Computed values

DFT-r2SCAN gives niobium monohydride (NbH) (Cccm) a volume of 10.4 Å³ per atom.